First-principles data

[r2SCAN] Ge (Fd-3m) with As on 3.12% of the Ge sites (1.4×10²¹ cm⁻³), periodic array of neutral dopants, at the undoped r2SCAN lattice, conduction band edge taken at L (remark: the same calculation in HSE06 missed its lab check): spin-orbit correction to the optical effective mass m*_opt in a rigid-band model of the pristine host at equal electron density = 0.0 %
[HSE06 on r²SCAN geometries] cubic AlAs (aluminium arsenide) (space group F-43m), CTB on (111), rotation twin, 3% tensile strain normal to the plane, including the work done against that constant stress: change in electron potential energy across the fault in the direction of the cation face = 0.019 eV
[PBEsol (partly with r²SCAN force constants) + 3- and 4-phonon and isotope scattering] wurtzite aluminium nitride (remark: not checked against measurements): mean inverse phonon lifetime at 2 THz and 300 K = 3.7 ns⁻¹, mean inverse phonon lifetime at 3 THz and 300 K = 7.8 ns⁻¹, mean inverse phonon lifetime at 4 THz and 300 K = 15 ns⁻¹, mean inverse phonon lifetime at 6 THz and 300 K = 36 ns⁻¹, mean inverse phonon lifetime at 8 THz and 300 K = 70 ns⁻¹, mean inverse phonon lifetime at 12 THz and 300 K = 180 ns⁻¹
[DD-PBE0] N-for-O substitution in amorphous In-Zn oxide with 2 In to every 1 Zn, O site originally coordinated by four In atoms at 2.10, 2.18, 2.26 and 2.26 Å (remark: a learned potential made the glass; not checked against measurements, and a related check on crystals missed; one site in one model): (-/+) level's depth below the conduction band minimum = 0.36 eV, (-/+) level relative to the valence band maximum = 2.16 eV
[ωB97M-V//r²SCAN+rVV10] AlMe3 adsorbed on bare α-Al2O3(1-102), undissociated, 0.82 molecules/nm² (remark: not checked against measurements; counts from the monomer, though the vapour can be largely dimers): adsorption energy (negative if bound) = -2.65 eV
[rev-vdW-DF2//r²SCAN+rVV10] Si(100) 2×1 with both atoms of every dimer bearing one Cl, etch step (*Si)SiCl3 + *Si-Cl → *Si-*Si + SiCl4(g), where the two that stay were already bonded before the step (SiCl4 leaving, with a neighbour's Cl; once the site has reacted with 2 HCl), 1.18 nm² slab cell (remark: not checked against measurements; includes the strain of a crowded layer): reaction energy with the products still adsorbed = 0.63 eV
[r²SCAN+rVV10] rutile TiO2 with 1 Hf for Ti in 8 formula units, (110) film at -2% biaxial strain, space group C2/m, the ideal rutile cell's axes a ≤ b (remark: this method missed its lab check; for one orientation of the dopants; r2SCAN+rVV10 missed a lab check of how strain shifts anatase's soft mode; undoped rutile TiO2 comes out much too soft): frequency of the soft mode polarized along a = 38 cm-1, frequency of the soft mode polarized along b = 38 cm-1, soft-mode wavenumber along c = 206 cm-1, relative weight of the soft mode in the phonon part of the permittivity (E ∥ a) = 0.14, fraction of the b-axis ionic permittivity due to the soft mode = 0.14, proportion of the ionic dielectric response along c arising from the soft phonon = 0.58
[r²SCAN + Boltzmann transport with a constant mean free path] orthorhombic molybdenum digermanide, r2SCAN-relaxed structure, b < a < c (remark: this method missed its lab check; a component's sign depends on the scattering that is assumed; the bands' parts of the mean Hall coefficient nearly cancel, so unequal scattering could change even its sign): ordinary low-field Hall coefficient R_H for B ∥ a at 295 K (negative for electrons) = 36.9 ×10⁻¹⁰ m³/C, weak-field ordinary Hall coefficient at 295 K with the magnetic field along the b axis = -49.4 ×10⁻¹⁰ m³/C, ordinary Hall resistivity per unit field ρ_H/B at 295 K for weak B along c (negative for electron-like conduction) = -12.9 ×10⁻¹⁰ m³/C, 295 K ordinary Hall coeff. (low field, avg. over directions, − for electrons, + for holes) = -8.46 ×10⁻¹⁰ m³/C
[rev-vdW-DF2//r²SCAN+rVV10] (10-14) facet of MnCl2, reaction Mn* + 2 Cl* → Mn vacancy + MnCl2(g) at a top Mn atom (originally bonded to 5 Cl), 1.58 nm² slab cell (remark: not checked against measurements): ΔE_des of the etch product = 2.31 eV
[optB88-vdW//r²SCAN+rVV10] adsorbate-free (111) surface of CoSi2 whose outermost trilayer is Si-Co-Si, reaction Hf(NMe2)4 → C8H23HfN4* + H* (by C-H scission; Hf(NMe2)4 = tetrakis(dimethylamido)hafnium), in-plane cell area 1.10 nm² (remark: r2SCAN+rVV10 missed its lab check on barriers): reaction barrier from the adsorbed state = 1.29 eV, transition-state energy relative to the separated reactants = -1.78 eV
[r²SCAN+rVV10] a-SiO2 (4.1 OH/nm²), reaction O-H* + MoF6 → O-MoF5* + HF at a full inhibitor layer of trimethoxy(propyl)silane (bound by Si(nPr)(OMe)3 + H* → SiC5H13O2* + CH4O; 2.8 per nm²), less one molecule per cell,, in-plane cell area 1.45 nm² (remark: one patch of a glass that a learned potential made; the slab has a lower form): length of the reacting H–F bond in the transition-state structure = 1.24 Å, length of the reacting Mo–O bond in the transition-state structure = 1.97 Å, transition-state O···H separation, minimum of 3 reacting pairs = 1.02 Å, longest reacting O–H distance at the TS (of 3) = 1.51 Å, length of the reacting Mo–F bond in the transition-state structure = 2.13 Å
[transition-state theory on optB88-vdW//r²SCAN+rVV10] a-Si3N4 slab terminated by NH2 (4.3 nm⁻²) and NH (4.3 nm⁻²), reaction N-H* + HfCl4 → N-HfCl3* + HCl at a full inhibitor layer of hexafluoroacetylacetone (enol) (bound by Hhfac + NH2* → C5HO2F6* + NH3; 1.7 per nm²), 1.16 nm² surface unit cell, gas-phase pressure of 10 Pa (remark: not checked against measurements; its edge-sharing tetrahedra may be unusually reactive; one patch of a glass that a learned potential made; the slab has a lower form; with estimated vibrations): Arrhenius activation energy of the surface reaction starting from the adsorbed state at 250 °C = 1.65 eV, decadic logarithm of the rate coefficient in s⁻¹ for reaction out of the adsorbed state at 250 °C = -2.8, log10 of the reverse rate constant in s⁻¹ at 250 °C = 9.8, log10 of the reaction probability per impingement at T = 250 °C = -13.5